A surface Ru atom (bonded to H and 9 Ru, and to C of the adsorbate; level with the adsorbate-free surface's top heavy atom; one of 3 alike) beside reacted RuCp2 (split into C10H9Ru (on Ru) and H (on Ru)) on pristine ruthenium (0001) substrate (coverage = 0.99/nm2) was studied in RPBE ΔSCF on r2SCAN+rVV10 geometries (remark: its lab check passed, but had no case like this; other products may be lower), where its Ru 3d5/2 core-level binding energy (CLBE, Fermi-level reference, aligned to one measured peak) equals 279.80 eV and its Ru 3d5/2 chemical shift referenced to the substrate's own Ru 3d5/2 line equals -0.19 eV.